With CCSD(T)//PBE0-D3(BJ), we obtain for the gas-phase reaction Al(Me-amd)(CH3)2 → AlH(CH3)2 + CH3NC(CH3)NCH2 (Me-amd: N,N'-dimethylacetamidinate) (remark: the same calculation in ωB97M-V missed its lab check) a ΔrH(298 K) of 310.8 kJ/mol.

With PBE0-D3(BJ), we obtain for the gas-phase reaction Mo((CH3)3CN)2(N(CH3)2)2 → Mo((CH3)3CN)2(N(CH3)2) + N(CH3)2 (remark: not checked against measurements) a ΔrH(298 K) of 303.2 kJ/mol and an entropy of reaction at 298 K and 1 bar of 201 J/(mol K).

With PBE0-D3(BJ)//ωB97X-D3(BJ), we obtain for the gas-phase abstraction Ni(tmeda)Cl2 + CH3 → Ni(tmeda)Cl + CH3Cl (tmeda: tetramethylethylenediamine) (remark: the same calculation in ωB97M-V missed its lab check on transition metals' reaction enthalpies) a ΔrH(298 K) of 1.9 kJ/mol.

Calculations on the gas-phase reaction Ni(acac)2 → Ni(acac) + acac (acac: acetylacetonate) with CCSD(T)//PBE0-D3(BJ) (remark: not checked against measurements; a ground state's spin is unsure) yield a ΔrH(298 K) of 380.6 kJ/mol.

With ωB97M-V//ωB97X-D3(BJ), we obtain for the gas-phase oxidative addition Ir(C2H4)Cp + CH3OH → IrH(C2H4)(CH3O)Cp (remark: this method missed its lab check on transition metals' reaction enthalpies) a ΔrH(298 K) of -93.1 kJ/mol, a reaction Gibbs free energy (T = 100 °C, p = 1 bar) of -27.1 kJ/mol, a reaction Gibbs free energy (T = 200 °C, p = 1 bar) of -9.2 kJ/mol, a reaction Gibbs free energy (T = 300 °C, p = 1 bar) of 8.5 kJ/mol and a reaction Gibbs free energy (T = 400 °C, p = 1 bar) of 26.2 kJ/mol.

With PBE0-D3(BJ), we obtain for the gas-phase reaction CaCp2 + H2O → CaCp(OH) + CpH (remark: not checked against measurements) a ΔH_rxn at 298 K of 67.5 kJ/mol and an entropy of reaction at 298 K and 1 bar of 24 J/(mol K).

Calculations on the gas-phase abstraction Ru(cymene)(tmm) + OH → Ru(cyclo[C(C(CH3)2)CHCHC(CH3)CHCH])(tmm) + H2O (cymene: p-cymene, tmm: trimethylenemethane) with PW6B95-D3(BJ)//ωB97X-D3(BJ) (remark: the same calculation in ωB97M-V missed its lab check on transition metals' reaction enthalpies) yield a ΔrH(298 K) of -132.6 kJ/mol.

Calculations on the gas-phase reaction Se(OEt)2 → Se(OH)(OEt) + C2H4 with ωB97M(2)//PBE0-D3(BJ) (remark: not checked against measurements) yield a ΔH_rxn at 298 K of 70.3 kJ/mol.

Calculations on the gas-phase reaction Ti(NMe2)3(OEt) → Ti(NMe2)3(OH) + C2H4 with CCSD(T)//PBE0-D3(BJ) (remark: not checked against measurements) yield a ΔH_rxn at 298 K of 63.8 kJ/mol.

Calculations on the gas-phase reaction Ge(Me-amd)2 + H2O → Ge(OH)(Me-amd) + HMe-amd (Me-amd: N,N'-dimethylacetamidinato) with PBE0-D3(BJ) (remark: not checked against measurements) yield a ΔH_rxn at 298 K of -12.0 kJ/mol and an entropy of reaction at 298 K and 1 bar of 28 J/(mol K).

With r²SCAN-D4//ωB97X-D3(BJ), we obtain for the protonolysis reaction IrF₆(g) + HCOOH(g) → Ir(HCOO)F₅(g) + HF(g) (remark: the same calculation in ωB97M-V missed its lab check on transition metals' reaction enthalpies; strong spin-orbit coupling is left out) a ΔrH(298 K) of 44.8 kJ/mol.

Calculations on the gas-phase reaction BCl2(O2CH) → BHCl2 + CO2 with CCSD(T)//PBE0-D3(BJ) (remark: not checked against measurements) yield a ΔH_rxn at 298 K of 59.6 kJ/mol.

With ωB97M-V//PBE0-D3(BJ), we obtain for the gas-phase reaction CoHCl → Co + HCl (remark: not checked against measurements) a ΔH_rxn at 298 K of 182.5 kJ/mol, a Gibbs free energy of reaction at 298 K and 1 bar of 150 kJ/mol, a Gibbs free energy of reaction at 500 K and 1 bar of 128 kJ/mol and a Gibbs free energy of reaction at 700 K and 1 bar of 107 kJ/mol.

With ωB97M(2)//PBE0-D3(BJ), we obtain for the gas-phase reaction SiH3(OiPr) → SiH3(OH) + propene (remark: not checked against measurements) a ΔH_rxn at 298 K of 63.5 kJ/mol.

With PBE0-D3(BJ)//ωB97X-D3(BJ), we obtain for the protonolysis reaction AlH(CH₃)₂(g) + HCl(g) → Al(CH₃)₂Cl(g) + H₂(g) a ΔrH(298 K) of -159.1 kJ/mol.

With PBE0-D3(BJ), we obtain for the gas-phase reaction S(OEt)2 → S(OH)(OEt) + C2H4 (remark: not checked against measurements) a ΔH_rxn at 298 K of 82.1 kJ/mol and an entropy of reaction at 298 K and 1 bar of 164 J/(mol K).

Calculations on the reaction TiBr₄(g) + SiHCl₃(g) → Ti(SiCl₃)Br₃(g) + HBr(g) with ωB97M-V//ωB97X-D3(BJ) (remark: not checked against measurements) yield a ΔrH(298 K) of 143.2 kJ/mol, a reaction Gibbs free energy (T = 100 °C, p = 1 bar) of 148.4 kJ/mol, a reaction Gibbs free energy (T = 200 °C, p = 1 bar) of 150.9 kJ/mol, a reaction Gibbs free energy (T = 300 °C, p = 1 bar) of 153.5 kJ/mol and a reaction Gibbs free energy (T = 400 °C, p = 1 bar) of 156.1 kJ/mol.

With ωB97M-V//PBE0-D3(BJ), we obtain for the gas-phase reaction Ba(iPr-amd)2 + H2O → Ba(OH)(iPr-amd) + HiPr-amd (iPr-amd: N,N'-diisopropylacetamidinato) (remark: not checked against measurements) a ΔH_rxn at 298 K of 23.7 kJ/mol, a Gibbs free energy of reaction at 298 K and 1 bar of -1 kJ/mol, a Gibbs free energy of reaction at 500 K and 1 bar of -19 kJ/mol and a Gibbs free energy of reaction at 700 K and 1 bar of -38 kJ/mol.

With RPBE//PBE0-D3(BJ), we obtain for the gas-phase reaction Ti(CH3CH(CH3)O)4 → Ti(CH3CH(CH3)O)3(CH3) + CH3CHO (remark: not checked against measurements) a ΔrH(298 K) of 136.2 kJ/mol.

Calculations on the protonolysis reaction SiCl(CH₃)₃(g) + HCOOH(g) → SiCl(CH₃)₂(OCHO)(g) + CH₄(g) with PW6B95-D3(BJ)//ωB97X-D3(BJ) yield a ΔrH(298 K) of -99.6 kJ/mol.

With PBE0-D3(BJ)//ωB97X-D3(BJ), we obtain for the gas-phase reaction Ru(chd)(CO)2 + Si(OH)(OSiH3)3 → RuH(OSi(OSiH3)3)(chd)(CO)2 (second reactant: a molecular model of a lone silanol; surface modeled: silica; chd: 1,3-cyclohexadiene) (remark: not checked against measurements; the path may end in a higher isomer of the product) a ΔrH(298 K) of -29.9 kJ/mol.

With PW6B95-D3(BJ)//ωB97X-D3(BJ), we obtain for the protonolysis reaction IrF₆(g) + N₂H₄(g) → Ir(NH₂NH)F₅(g) + HF(g) (remark: the same calculation in ωB97M-V missed its lab check on transition metals' reaction enthalpies; spin-contaminated; strong spin-orbit coupling is left out) a ΔrH(298 K) of -235.8 kJ/mol.

With r²SCAN-D4//ωB97X-D3(BJ), we obtain for the homogeneous gas reaction WCl₆ + H → WCl₅ + HCl (abstraction by H) (remark: the same calculation in ωB97M-V missed its lab check on transition metals' reaction enthalpies; strong spin-orbit coupling is left out) a ΔrH(298 K) of -179.4 kJ/mol.

With ωB97M(2)//PBE0-D3(BJ), we obtain for the gas-phase reaction GeBr4 + H2S → GeBr3(SH) + HBr (remark: not checked against measurements) a ΔH_rxn at 298 K of 24.2 kJ/mol.